Computed values

When Ta$_2$Zr$_4$SiC$_4$ [C2/m, no. 12] is calculated with AM05 (remark: doubtful: it includes the strain energy of another functional's geometry), the formation energy referenced to the C2/m phases of Zr$_4$Ta$_2$C$_5$ and Zr$_4$Ta$_2$Si$_5$ is 162.2 meV per atom.